In4BAs3Sb2 [Cm], at the lattice parameters of Ga4BAs3Sb2 / DFT-PBEsol / computed VBM–CBM gap: 0.0 eV
ScV2 [P6/mmm], +1% (0001) biaxial strain / optPBE-vdW / electronic DOS in a window of about ±0.2 eV centered on the Fermi energy: 1.026 states/eV per atom / mean Fermi velocity ⟨vF⟩: 2.707 10⁵ m/s / elastic strain energy: 2.252 meV per atom / average in-plane normal stress (+ tensile, − compressive): 2.328 GPa